We ran derived from a search for surface states (r²SCAN) on ordered CuIn0.5Al0.5Te0.5S1.5 (No. 1) (remark: may differ on a face or cut of like energy) and found that its semilocal E_g(surface)/E_g(bulk) is 100 %.

We ran derived from a search for surface states (r²SCAN) on defect chalcopyrite ZnGa2Te4 (I-4) (remark: may differ on a face or cut of like energy) and found that its semilocal E_g(surface)/E_g(bulk) is 74 %.